{"formula": "3C-GaP", "case": "gallium-on-phosphorus antisite (Ga_P), charge -2", "xc": "r2SCAN meta-GGA", "remark": "such values missed their lab check, which had only other elements; one k-point can split like atoms by about 0.3 eV", "initial-state Ga 2p binding-energy shift from the perfect crystal (one atom 0.0 Å from the defect's centre) [eV]": -2.81, "initial-state Ga 2p binding-energy shift from the perfect crystal (mean over 4 atoms 2.3 Å from the defect's centre) [eV]": -1.40, "initial-state P 2p binding-energy shift from the perfect crystal (mean over 11 atoms 3.9 Å from the defect's centre) [eV]": -0.65}